DFT results

crystal  system  theory  remark  ΔE$_{mix}$ vs. isostructural 2D TaS$_{2}$ and 2D NbS$_{2}$ [meV atom⁻¹]
TaNbS$_{4}$  atomically thin sheet  SevenNet-l3i5 (machine-learned potential)  doubtful: the cell and its end members may not have kept one structure  -2.703
TaNb3S8  sheet  PBEsol  doubtful: the cell and its end members may not have kept one structure  -2.329